crystal & symmetry & case & functional & result \\
\hline
K2LiSb3O9 & Pnn2 & - & an optimally tuned hybrid with spin-orbit coupling & calculated E$_{gap}$ 5.14 eV \\
rhombohedral PbHgO$_{3}$ (lead mercury oxide) & R$\bar{3}$c, #167 & - & r²SCAN & ρ 10.75 g/cm³; energy relative to competing phases 34 meV/atom; cohesion energy 3.07 eV per atom; N(E$_{F}$) 0.05 per eV per atom \\
monoclinic HfNi$_{4}$As$_{4}$ (hafnium nickel arsenide) & P2$_{1}$/m, #11 & - & r2SCAN+rVV10 & formation enthalpy -0.50 eV per atom \\
orthorhombic Pd$_{3}$S (palladium sulfide) & Cmcm, #63 & - & r²SCAN & compression modulus 126 GPa \\
K2LiRhH6 & Fm-3m & - & r²SCAN & total magnetic moment per atom 0.00 μB per atom \\
orthorhombic Cl4 Cu3 Te4 & Fddd, #70 & - & optB86b-vdW & formation enthalpy -0.43 eV per atom \\
trigonal Br6 Cl3 Cs3 Sb2 & P$\bar{3}$m1, #164 & - & HSE & calculated smallest valence-to-conduction band separation at the same k-point 2.55 eV \\
monoclinic As1 S3 Sm4 & C2/m, #12 & - & r²SCAN & ρ 6.79 g/cm³; energy relative to competing phases 1 meV/atom; N(E$_{F}$) 0.39 per eV per atom \\
trigonal Ta$_{2}$Zn$_{4}$N (tantalum zinc nitride) & P3, #143 & - & r²SCAN & ρ 10.96 g/cm³; energy relative to competing phases 69 meV/atom; cohesion energy 4.20 eV per atom; N(E$_{F}$) 0.25 per eV per atom \\
monoclinic Ge1 O6 Zr2 & P2$_{1}$/c, #14 & - & r²SCAN & atomic volume 10.9 Å^3/atom \\
rhombohedral Hf$_{3}$TaSb$_{4}$ (hafnium tantalum antimonide) & R3, #146 & (10$\bar{1}$1) slab & r²SCAN & surface energy per unit area 1.06 J/m2 \\
orthorhombic NiRuTaO$_{6}$ (nickel ruthenium tantalum oxide) & Pmn2$_{1}$, #31 & - & r2SCAN+U & modulus of elasticity in shear 91 GPa; tensile modulus 239 GPa \\
orthorhombic Ir$_{4}$As$_{3}$ (iridium arsenide) & Pnma, #62 & (010) slab & r²SCAN & electron work function 5.11 eV \\
tetragonal Mg$_{4}$SnO$_{5}$ (magnesium tin oxide) & I4/m, #87 & - & r2SCAN+rVV10 & formation enthalpy -2.58 eV per atom \\
tetragonal As2 Hg1 La5 O1 & I4/mcm, #140 & - & r²SCAN & ρ 7.03 g/cm³; energy relative to competing phases 54 meV/atom; cohesion energy 4.78 eV per atom; N(E$_{F}$) 0.76 per eV per atom \\
orthorhombic CaMgC (calcium magnesium carbide) & Pnma, #62 & - & r2SCAN+rVV10 & total magnetic moment per atom 0.00 μB per atom \\